Relaxed structures from a DFT study of the gas-phase ligand exchange Cu(dmap)2 + SiH(CH3)3 → CuH(dmap) + Si(CH3)3(OCH(CH2N(CH3)2)(CH3)); dmap: 1-dimethylamino-2-propoxide

They can include metastable forms and fragments. Learned potentials proposed many of the starting structures.

A free molecule (8 C, 21 H, 1 N, 1 O and 1 Si atoms, singlet), relaxed in ωB97X-D3(BJ):
32
pbc="F F F"
C -1.605 -2.028 -1.642
H -1.46 -3.103 -1.453
H -2.673 -1.792 -1.532
H -1.312 -1.811 -2.682
C -0.78 -1.185 -0.677
H -1.074 -1.439 0.358
C 0.717 -1.446 -0.846
H 0.906 -2.539 -0.925
H 1.013 -0.993 -1.805
N 1.511 -0.846 0.22
C 2.861 -0.524 -0.214
H 3.404 -0.023 0.602
H 2.824 0.165 -1.072
H 3.444 -1.422 -0.512
C 1.537 -1.675 1.413
H 0.514 -1.905 1.745
H 2.067 -2.639 1.247
H 2.043 -1.14 2.231
O -1.067 0.179 -0.925
Si -0.974 1.467 0.113
C -2.43 2.548 -0.339
H -2.383 2.84 -1.4
H -3.382 2.017 -0.179
H -2.445 3.47 0.266
C 0.594 2.449 -0.138
H 1.47 1.895 0.225
H 0.744 2.678 -1.206
H 0.537 3.408 0.404
C -1.124 0.923 1.896
H -1.221 1.812 2.541
H -2.018 0.298 2.058
H -0.238 0.362 2.226

The products' complex (13 C, 1 Cu, 34 H, 2 N, 2 O and 1 Si atoms, doublet), relaxed in ωB97X-D3(BJ):
53
pbc="F F F"
Cu -0.586 -0.251 -0.996
C 0.812 3.546 -1.169
H 1.427 4.119 -1.884
H 1.463 3.165 -0.364
H 0.077 4.229 -0.717
C 0.085 2.377 -1.838
H -0.555 2.813 -2.644
O -0.681 1.669 -0.928
C 1.101 1.442 -2.511
H 1.923 1.243 -1.804
H 1.535 1.886 -3.43
N 0.471 0.144 -2.804
C -0.604 0.258 -3.795
H -1.056 -0.733 -3.946
H -1.377 0.946 -3.43
H -0.217 0.628 -4.765
C 1.452 -0.845 -3.245
H 2.268 -0.909 -2.514
H 0.971 -1.83 -3.317
H 1.88 -0.572 -4.229
C -0.249 1.333 3.212
H 0.097 2.171 2.588
H 0.57 1.03 3.878
H -1.088 1.681 3.835
C -0.687 0.183 2.311
H -0.97 -0.682 2.942
O 0.369 -0.198 1.44
C -1.893 0.627 1.483
H -1.662 1.596 1.02
H -2.76 0.743 2.165
N -2.238 -0.282 0.382
C -2.59 -1.621 0.855
H -1.728 -2.087 1.344
H -3.441 -1.582 1.563
H -2.859 -2.248 -0.005
C -3.343 0.29 -0.397
H -4.26 0.385 0.218
H -3.034 1.275 -0.768
H -3.561 -0.367 -1.252
C 2.432 -0.955 3.351
H 3.239 -1.691 3.505
H 1.783 -0.989 4.24
H 2.892 0.044 3.298
Si 1.498 -1.368 1.783
H -0.515 -1.798 -1.137
C 2.644 -1.386 0.321
H 3.008 -0.372 0.09
H 3.516 -2.033 0.51
H 2.104 -1.775 -0.554
C 0.7 -3.044 1.995
H 1.473 -3.794 2.23
H 0.195 -3.35 1.066
H -0.033 -3.062 2.818
